indium aluminum sulfide InAl₃S₄ (No. 186)
functional: HSE06+D3(BJ)
calculated minimum direct energy gap: 3.132 eV
median of the optical transition energies: 6.621 eV

BaAl2ZrO6 (P21/c)
functional: DFT-r2SCAN
effective mass of electrons: 0.96 m_0

C₈H₆N₂O₂Se₄ (No. 2), P = 1.5 GPa
functional: rVV10
remark: doubtful: the gap is so narrow that the bands may be inverted
effective mass of electrons: 0.66 m_0

Ta₄Ir intermetallic (No. 87)
functional: HSEsol
volume per atom: 16.7 Å3/atom

HS₂Sb (No. 160)
functional: DFT (LDA)
electronic density of states near the Fermi level (within about 0.2 eV): 0.651 states/eV per atom
average Fermi velocity: 4.506 10⁵ m/s

PdNiSn6 (P-1)
functional: DFT-PBEsol
length of lattice vector a: 5.769 Å
length of lattice vector b: 5.919 Å
c-axis length: 6.585 Å
D_calc: 7.784 g/cc
mean distance to the closest neighbouring atom: 2.534 Å

C₁₀H₁₆N₂S₂ (No. 2), P = 1 GPa
functional: rVV10
remark: doubtful: two programs disagree under rVV10
effective mass of electrons: 2.39 m_0

sodium strontium selenide Na₂SrSe₂ (No. 164), (112̄0) in-plane biaxial strain of +1%
functional: DFT-HSE06
lattice strain perpendicular to the (112̄0) planes: -0.692 %